Crystal	System	Functional	Remark	Result
H in place of one Ru atom 2.1 Å below the Ru(0001) surface	H sits at the side of the vacancy, whose formation is included	BEEF-vdW on rescaled rev-vdW-DF2 geometries	the same calculation in rev-vdW-DF2 missed its lab check on pure metals	ΔE_sub for H replacing Ru, gas-phase ½ H2 and solid Ru references 2.39 eV; impurity segregation energy, E(this site) − E(same site type 4.2 Å deep) -0.29 eV
H in place of one Si atom 2.8 Å below the Si/Ti-terminated C54-TiSi2(131) surface	axes a < b < c, H sits at the side of the vacancy, whose formation is included	BEEF-vdW on rescaled rev-vdW-DF2 geometries	the same calculation in rev-vdW-DF2 missed its lab check on pure metals; metastable, as a structure with a displaced host atom lies lower	ΔE_sub for H replacing Si, gas-phase ½ H2 and solid Si references 2.23 eV; impurity segregation energy, E(this site) − E(same site type 4.6 Å deep) -0.13 eV
Ir-for-Si substitution at one site 0.6 Å below the Si-terminated hexagonal MoSi2(10-11) surface	-	rev-vdW-DF2	this method missed its lab check on pure metals	Ir_Si defect formation energy with chemical potentials from solid Ir and solid Si 1.09 eV; impurity segregation energy, E(this site) − E(same site type 4.5 Å deep) -0.66 eV
one Pd atom filling a single Ni vacancy 4.3 Å beneath the Al-terminated (100) facet of NiAl	-	RPBE on rescaled rev-vdW-DF2 geometries	the same calculation in rev-vdW-DF2 missed its lab check on pure metals; the clean slab may be magnetic	incorporation energy of Pd in place of Ni with respect to crystalline Pd and ferromagnetic crystalline Ni -0.22 eV
one Pt atom filling a single Zr vacancy 4.3 Å beneath the Si-terminated (021) facet of ZrSi2	c < a < b setting	BEEF-vdW on rescaled rev-vdW-DF2 geometries	the same calculation in rev-vdW-DF2 missed its lab check on pure metals	Pt_Zr defect formation energy with chemical potentials from solid Pt and solid Zr 2.96 eV; impurity segregation energy, E(this site) − E(same site type 4.6 Å deep) 0.19 eV
Pd substituting for one Si atom at a depth of 4.1 Å in Si-terminated NbSi2(10-12)	-	BEEF-vdW on rescaled rev-vdW-DF2 geometries	the same calculation in rev-vdW-DF2 missed its lab check on pure metals	Pd_Si defect formation energy with chemical potentials from solid Pd and solid Si 1.54 eV
Ni(100) (FM state) with I on one Ni site 1.7 Å deep	-	BEEF-vdW on rescaled rev-vdW-DF2 geometries	the same calculation in rev-vdW-DF2 missed its lab check on pure metals; a host atom moved far off its site; metastable, as the impurity lies over 1 eV lower away from the site	substitutional defect formation energy E_f (I source: gaseous HI − ½ H2, Ni sink: ferromagnetic solid Ni) 2.33 eV; impurity segregation energy, E(this site) − E(same site type 5.2 Å deep) 0.10 eV
H_Al in RuAl(110) (Al/Ru-terminated, site depth 2.1 Å)	including vacancy formation, with H sitting at the side of the vacancy	RPBE on rescaled rev-vdW-DF2 geometries	the same calculation in rev-vdW-DF2 missed its lab check on pure metals; metastable, as a structure with a displaced host atom lies over 1 eV lower	ΔE_sub for H replacing Al, gas-phase ½ H2 and solid Al references 3.62 eV; impurity segregation energy, E(this site) − E(same site type 4.2 Å deep) -0.28 eV